{"formula": "hexagonal Co2AgCu", "sg": "P-6m2, hexagonal", "xc": "PBE", "remark": "doubtful", "mean distance to the closest neighbouring atom [Å]": 2.569}
{"formula": "tetragonal HfTlAlBi2", "sg": "P-4m2, tetragonal", "case": "-2.4% biaxial strain in the (100) plane, other dimensions held", "xc": "PBEsol", "mean distance to the closest neighbouring atom [Å]": 2.943, "d_min(Bi–first shell) [Å]": 2.923, "largest Bi–ligand distance in the first coordination shell [Å]": 3.071}
{"formula": "rhombohedral NaSn2As2", "sg": "R-3m, rhombohedral", "case": "+1% biaxial strain in the (0001) plane, other dimensions held", "xc": "PBEsol", "mean distance to the closest neighbouring atom [Å]": 2.779, "d_min(As–first shell) [Å]": 2.699, "largest As–ligand distance in the first coordination shell [Å]": 2.699}
{"formula": "Ga3AsSb2", "sg": "I-4m2", "case": "on the lattice of In3AsSb2", "xc": "PBEsol", "mean distance to the closest neighbouring atom [Å]": 2.746, "mean distance between the gallium site and the 4 closest atoms [Å]": 2.764}
{"formula": "monoclinic PdCrO2", "sg": "C2/m, monoclinic", "case": "+2% biaxial strain in the (001) plane, other dimensions held", "xc": "PBEsol", "mean distance to the closest neighbouring atom [Å]": 1.981, "d_min(O–first shell) [Å]": 1.970, "largest O–ligand distance in the first coordination shell [Å]": 2.015}
{"formula": "GeSi3C4", "sg": "Cm", "case": "+4.5% shear strain between [001] and [010]", "xc": "PBEsol", "mean distance to the closest neighbouring atom [Å]": 1.889, "d_min(Si–first shell) [Å]": 1.873, "largest Si–ligand distance in the first coordination shell [Å]": 1.928}
{"formula": "monoclinic sodium chromite", "sg": "C2/m, monoclinic", "case": "+3% uniaxial strain along [001], other dimensions held", "xc": "PBEsol", "mean distance to the closest neighbouring atom [Å]": 2.099, "d_min(Cr–first shell) [Å]": 2.008, "largest Cr–ligand distance in the first coordination shell [Å]": 2.016}
{"formula": "L11 PtCu", "sg": "R-3m", "case": "+2% uniaxial strain along [0001], other dimensions held", "xc": "PBE", "mean distance to the closest neighbouring atom [Å]": 2.712, "d_min(Cu–first shell) [Å]": 2.712, "largest Cu–ligand distance in the first coordination shell [Å]": 2.741}
{"formula": "PbSiC2", "sg": "R3m", "case": "on the lattice of SnSiC2", "xc": "PBE", "mean distance to the closest neighbouring atom [Å]": 1.940, "mean distance between the lead site and the 4 closest atoms [Å]": 2.174}
{"formula": "tetragonal VMoN2", "sg": "P4/mmm, tetragonal", "case": "on the lattice of HfMoN2", "xc": "PBEsol", "mean distance to the closest neighbouring atom [Å]": 2.194, "mean distance between the vanadium site and the 6 closest atoms [Å]": 2.198}
{"formula": "h-BN", "sg": "P63/mmc", "case": "+2% uniaxial strain along [11-20], other dimensions held", "xc": "rev-vdW-DF2", "mean distance to the closest neighbouring atom [Å]": 1.455, "d_min(N–first shell) [Å]": 1.455, "largest N–ligand distance in the first coordination shell [Å]": 1.469}
{"formula": "CrFeBAs", "sg": "Pmn21", "case": "on the lattice of CrFeBP", "xc": "PBE", "mean distance to the closest neighbouring atom [Å]": 2.111, "mean distance between the arsenic site and the 9 closest atoms [Å]": 2.279}
{"formula": "trigonal BaAlGeH", "sg": "P3m1, trigonal", "case": "on the lattice of SrAlGeH", "xc": "PBEsol", "mean distance to the closest neighbouring atom [Å]": 2.108, "mean distance between the barium site and the 3 closest atoms [Å]": 2.496}
{"formula": "ZnPd5Br2", "case": "sheet", "xc": "PBEsol", "mean distance to the closest neighbouring atom [Å]": 2.628, "out-of-plane distance between the outermost atoms [Å]": 7.154, "a-axis lattice constant [Å]": 3.901, "mean distance between the zinc site and the 12 closest atoms [Å]": 2.709}
{"formula": "monoclinic ordered Cd0.75Zn0.25S0.25Se0.75", "sg": "Pm, monoclinic", "case": "on the lattice of Mn3ZnSSe3", "xc": "PBE", "mean distance to the closest neighbouring atom [Å]": 2.446, "mean distance between the cadmium site and the 4 closest atoms [Å]": 2.555}
{"formula": "tetragonal Na3CuO3", "sg": "P42/mnm, tetragonal", "case": "+1.5% biaxial strain in the (110) plane, other dimensions held", "xc": "PBEsol", "mean distance to the closest neighbouring atom [Å]": 2.021, "d_min(Cu–first shell) [Å]": 1.828, "largest Cu–ligand distance in the first coordination shell [Å]": 1.882}